Computed values

formula; space group; functional; plasma frequency [eV]; rms Fermi velocity [×10⁵ m/s]; resistivity times mean free path [×10⁻¹⁶ Ω m²]; lowest plasma frequency [eV]; highest plasma frequency [eV]; resistivity times mean free path along best axis [×10⁻¹⁶ Ω m²]
Ce9Ni26P12; P-6m2; r²SCAN; 1.07; 0.90; 42.5; 0.57; 1.67; 18.2
SrEuMnO4; I4mm; r2SCAN+U; 2.54; 1.73; 43.2; 0.25; 3.11; 29.1